Computed values

compound & symmetry & case & theory & remark & result \\
\hline
monoclinic Ba3Fe2Ta6O21 & C2/c, #15 & (101) surface plane & r2SCAN+U & - & surface energy σ 1.00 J/m² \\
cubic Ag3CdO4 & Pm-3n, #223 & (100) surface plane & r2SCAN & perhaps lowered by a distortion & surface energy σ 0.77 J/m² \\
RaSnO3 & Pm-3m & - & HSE06 with spin-orbit coupling & - & HSE06+SOC band gap 2.12 eV; energy separation between the VBM and the split-off band in HSE06 0.029 eV; HSE06 spin splitting at the valence band maximum 0.000 meV; linear-in-k spin-splitting parameter of the valence band edge from HSE06 0.00 eV Å; HSE06 Rashba fraction of the VBM spin texture 0.00 %; CBM spin splitting (HSE06) 0.000 meV \\
monoclinic SrHfSiO5 & C2/c, #15 & - & HSE06 & - & calculated energy band gap 6.46 eV \\
monoclinic SnGe3(SeO3)8 & P21/c, #14 & - & HSE06 & - & calculated energy band gap 5.10 eV \\
cubic Sr7PbO8 & Fm-3m, #225 & - & r2SCAN+rVV10 & - & mean atomic volume 17.0 Å3/atom \\
monoclinic CsLiO & P21/c, #14 & - & G0W0 from r2SCAN & - & calculated QP gap at the G0W0 level 4.62 eV \\
V2GeAs3 & Cm & - & r2SCAN & - & calculated energy band gap 0.00 eV \\
rhombohedral Y2SnTe & R-3m, #166 & - & r2SCAN & - & theoretical density 5.82 g/cc; energy above the convex hull of competing phases 10 meV/atom; cohesive energy of the solid 4.71 eV per atom; DOS at the Fermi level 0.15 per eV per atom \\
Mn5AlB6 & Pmmm & - & r2SCAN & - & bulk elastic modulus 160 GPa \\
hexagonal CaTe & P63/mmc, #194 & - & HSE06+D3 & - & total magnetic moment per atom 0.00 Bohr magnetons per atom \\
tetragonal HgCd2SiO5 & P4/nmm, #129 & Na on the Cd site (Na_{Cd}) & r2SCAN, against HSE06's band edges & - & acceptor level above the VBM 0.68 eV; energy separation between the deepest defect level and the nearest band edge 0.68 eV \\
tetragonal Gd2CuO4 & I4/mmm, #139 & - & r2SCAN+U+rVV10 & - & maximum magnetic moment on an individual atom 6.84 μB; magnetization 0.00 T; min(E_non-FM) − EFM -59 meV per magnetic atom \\
trigonal Hf8Zr8C12F9 & P-3m1, #164 & - & r2SCAN & - & mean atomic volume 12.9 Å3/atom \\
orthorhombic Rh2InSn2Sb & Fmm2, #42 & (001) surface plane, sites: 2 & RPA, on RPBE's structures & - & CO adsorption energy (RPA) -0.50 eV \\
trigonal Ni2GeMoRe2O14 & P-31c, #163 & - & r2SCAN+U+rVV10 & - & maximum magnetic moment on an individual atom 1.71 μB; magnetization 0.00 T; min(E_non-FM) − EFM -2 meV per magnetic atom \\
tetragonal SrCdSiS4 & I-4, #82 & - & r2SCAN+rVV10 & - & ΔHf -1.30 eV per atom \\
Mg3HfSn4I18 & P3 & - & HSE06 & - & ΔHf -0.86 eV per atom \\
Li2Mg22N7F25 & P4/mmm & - & r2SCAN & - & ΔHf -2.86 eV per atom \\
hexagonal TaNb2N3 & P-62m, #189 & - & r2SCAN & - & theoretical density 9.88 g/cc; energy above the convex hull of competing phases 6 meV/atom; cohesive energy of the solid 7.21 eV per atom; DOS at the Fermi level 0.09 per eV per atom \\
PdHf7Ge16O48 & P2 & - & HSE06 & - & calculated energy band gap 3.26 eV \\
monoclinic Cr2Ge3O12 & C2/c, #15 & - & r2SCAN+rVV10 & - & bulk elastic modulus 101 GPa \\
tetragonal Co2Rh & I4/mmm, #139 & (101) surface plane & r2SCAN & - & surface energy σ 2.48 J/m² \\
triclinic CoTi3O7 & P-1, #2 & - & r2SCAN & - & ΔHf -2.91 eV per atom \\
LiHg2InS4 & I-4 & - & r2SCAN & - & ΔHf -0.67 eV per atom \\
Sc5Te8 & C2/m & (100) surface & r2SCAN+rVV10 & - & surface energy σ 0.59 J/m² \\
monoclinic Li2FeAlO4 & P2/m, #10 & neutral O-site vacancy (V_{O}) & r2SCAN+U & - & ΔM_tot per vacancy 2 μB \\
trigonal Cs2Sc6Ge6N3 & P-3, #147 & no spin & r2SCAN & - & mean atomic volume 22.0 Å3/atom \\
tetragonal Zr2BeGe2SiSe & P4/nmm, #129 & - & r2SCAN & - & total magnetic moment per atom 0.00 Bohr magnetons per atom \\
hexagonal ordered In0.5Ga0.5Te & P-6m2, #187 & - & optB86b-vdW & - & theoretical density 5.49 g/cc; energy above the convex hull of competing phases 15 meV/atom \\
monoclinic Cs6LiGa4NbS12 & C2, #5 & (110) surface plane & r2SCAN & - & surface energy σ 0.18 J/m² \\
monoclinic TlLaSi2O6 & C2/c, #15 & - & r2SCAN & - & theoretical density 5.60 g/cc; cohesive energy of the solid 6.13 eV per atom \\